[PBEsol+U] BeCd3S2Se2 in P3m1: calculated band-gap energy = 0.98 eV
[rev-vdW-DF2] CsCl-type ruthenium monoaluminide, +2% (111) biaxial strain, out-of-plane dimension fixed: lowest q = 0 optical phonon frequency ν_opt (minus sign if imaginary) = 272.9 cm⁻¹
[MACE-MPA-0 (machine-learned potential)] Ag3CsO2 in P-3m1: heat of formation = -0.50 eV/atom
[PW91] TiGe2O6 in C222 (remark: doubtful): me* = 1.28 m_0
[PW91] ZrPdGeSi in Pm: near-Fermi-level density of states (DOS, window half-width ≈ 0.2 eV) = 0.517 states/eV per atom
[GGA-PBE] ScCo3B2 in P6/mmm, -1.5% biaxial strain in the (11-20) plane: lattice strain perpendicular to the (11-20) planes = 1.074 %
[revPBE] barium fluorotitanate in P2/m: calculated direct gap Eg,dir = 1.276 eV
[PBE+D3(BJ)] ScCl in R-3m: mean atomic volume = 22.8 Å^3/atom